iron-doped tetragonal ZrO2 (space group P42/nmc) with Fe on 6.25% of its cation sites and compensating vacancies on 1.56% of its O sites, zero external stress, random alloy modelled by one Zr30Fe2O63 SQS
functional: r2SCAN+rVV10
mean Bader charge of Fe: 1.85 e
mean Bader charge of Zr: 2.69 e
mean Bader charge of O: -1.34 e